Computed values

Calculations on CaZnOSe (space group P63mc, no. 186) with HSE yield a calculated energy gap of 3.24 eV.

With r2SCAN+rVV10 with independent particles and HSE06's gap, we obtain for KCu3Te2 (space group C2/m) an ε∞ (IPA) of 8.84, a polarization anisotropy of the absorption onset of 0.26 eV, a theoretical maximum solar cell efficiency for a film 30 nm thick of 8.7 % and a linear absorption coefficient at a wavelength of 589 nm of 9.13 per μm.

Calculations on Ba3Pb6As4S15 (space group R3m, no. 160) with r2SCAN+rVV10 yield a magnetic moment per atom of 0.00 μB/atom.

Calculations on SrPtAs (space group I41md, no. 109) with r2SCAN, for the best-conducting or the mean polarisation yield an energy of the first plasmon for the polarisation of highest conductivity or averaged over polarisations of 13.87 eV.

With r²SCAN, we obtain for Li4HfTe2I4 (space group P2/m, no. 10) an E_f of -1.19 eV per atom.

Calculations on MgOsB4 (space group Cmmm, no. 65) with time-dependent LDA yield a main EELS peak energy (TDDFT) of 22.3 eV.

Calculations on CaZnSi (space group P-6m2) (pair: Si Zn) with PET-MAD, in a cluster expansion on structures that the potential relaxed and DFT didn't (remark: not scaled to DFT) yield an ordering energy from an MLIP-based cluster expansion, scaled to DFT of 52 meV atom⁻¹.

Calculations on NiIn2 (space group I4/mcm, no. 140) with PBEsol, at 300 K with vibrations yield a mean atomic volume at T = 300 K from the PBEsol functional with lattice vibrations of 18.39 A^3/atom.